Computed values

| crystal | symmetry | case | functional | remark | result |
|---|---|---|---|---|---|
| KCl(100) [Fm-3m] covered by SnF3(100) [Fm-3m] | - | - | r²SCAN+rVV10 | - | separation work 0.262 J/m²; minimum distance across the interface d_min 2.53 Å; interface dipole Δ 1.25 eV |
| GaP(110) [F-43m]/NdSe2(100) [P2_1/c] heterostructure | - | - | r²SCAN+rVV10 with HSE06 band edges | 4f levels left out | valence-band edge of GaP above that of NdSe2 -0.909 eV; conduction-band edge of GaP above that of NdSe2 0.859 eV |
| Te(10-10) [P3_121] covered by Mo2C(101) [Pbcn] | - | - | r²SCAN+rVV10 | - | minimum distance across the interface d_min 2.63 Å; interface dipole Δ -0.559 eV |
| CaCl2(110) [Pnnm] covered by RbLaO2(10-14) [R-3m] | - | - | r²SCAN+rVV10 | - | separation work 0.375 J/m²; minimum distance across the interface d_min 2.08 Å; interface dipole Δ -1.24 eV |
| GeSe(100) [Pnma] covered by CdSe(11-20) [P6_3mc] | - | - | r²SCAN+rVV10 | - | separation work 0.272 J/m²; minimum distance across the interface d_min 3.08 Å; interface dipole Δ 0.189 eV |
| PtGeSe(010) [Pca2_1] covered by CrN(100) [Fm-3m] | - | - | r²SCAN+rVV10 | - | separation work 1.04 J/m²; minimum distance across the interface d_min 2.54 Å; interface dipole Δ -1.02 eV |
| Be2MgTe3 | Cc | (22-1) facet | r2SCAN | - | surface formation energy 0.49 J/m² |
| InGaP2(001) [P-4m2] [zincblende (100)]/Cu2ZnSnS4(001) [I-4] heterostructure, lattice match 2 | - | - | r²SCAN+rVV10 with HSE06 band edges | - | valence-band edge of InGaP2 above that of Cu2ZnSnS4 -0.000714 eV; conduction-band edge of InGaP2 above that of Cu2ZnSnS4 0.450 eV |
| Pnma CaTiO3(010) on Cmcm Ta3N5(110) | - | - | r²SCAN+rVV10 | - | separation work 1.69 J/m²; minimum distance across the interface d_min 1.93 Å; interface dipole Δ -0.188 eV |
| P21/m NbSe3(001) on Cmcm Al2TiO5(010) | - | - | r²SCAN+rVV10 | this method failed a lab check: work of separation | separation work 0.597 J/m² |
| OsSi(110) [P2_13]/SiO2(10-11) [P3_221] heterostructure, lattice match 2 | - | - | r²SCAN+rVV10 with HSE06 band edges | - | valence-band edge of OsSi above that of SiO2 4.53 eV; conduction-band edge of OsSi above that of SiO2 -2.54 eV |
| GaGeTe(0001) [R-3m]/BaTiO3(100) [P4mm] heterostructure | - | - | r²SCAN+rVV10 with HSE06 band edges | - | valence-band edge of GaGeTe above that of BaTiO3 2.71 eV; conduction-band edge of GaGeTe above that of BaTiO3 0.234 eV |